Simulation summary

Bi2SO5 (space group Aem2), neutral O interstitial, 32-atom cell, from the pure elements; MACE-MPA-0 (machine-learned potential) (remark: doubtful: it includes the strain energy of another functional's geometry); formation energy: 0.5 eV
BeZn4Se5 (space group I-4m2, No. 119); PET-OMat-S (machine-learned potential); bulk modulus: 59 GPa
tetragonal SiS2, neutral Si vacancy defect (v_Si), 24 atoms per supercell; PBE; mean outward shift of the defect site's first shell of neighbours: -0.530 Å; largest shift of a host atom: 0.856 Å
CsYCdTe3 (space group Cmcm); RPBE; calculated band gap: 1.7 eV
half-Heusler ScPdSb(110) surface (space group F-43m, No. 216), film 8.9 angstroms in thickness; PBEsol; surface energy: 1.4 J/m2
CdAs(010) surface (space group Pbca, No. 61), film 7.8 angstroms in thickness; PBEsol; calculated band gap: 0.7 eV
Au, film with its surfaces parallel to the (001) planes, t ≈ 10 Å, outermost Au atoms replaced with Pt; RPBE (remark: doubtful); density of states within about 0.2 eV of the Fermi level: 0.937 states/eV per atom
antifluorite Rh2As, neutral interstitial Rh (Rh_i), in the arsenic-rich limit, using a cell of 24 atoms; PET-OMat-S (machine-learned potential); formation energy: 3.0 eV
AlBN2(010) surface (space group Pmc21, No. 26), film 10.0 angstroms in thickness; HSE06; ionization potential: 6.0 eV
BaSrZrO4 (space group Cmcm, No. 63); PBE (remark: doubtful: it includes the strain energy of another functional's geometry); formation energy: -3.1 eV/atom
CuPt-ordered InGaP2, +1.5% biaxial strain in the (0001) plane ({111} of the parent cubic lattice); PBE; calculated widest gap near the Fermi level: 0.457 eV; calculated gap between filled and empty levels: 0.457 eV [lab value: unstrained Ga0.5In0.5P (CuPt-ordered, R3m): band gap = 1.85 eV (298 K, ordered alloy, smallest gap observed)]
In2Ga3AlSb6 (space group P3m1, No. 156), neutral Al antisite on the Ga site (Al_Ga) (site 1 of 3), 36 atoms per supercell; PBE; mean outward shift of the defect site's first shell of neighbours: 0.002 Å; largest shift of a host atom: 0.004 Å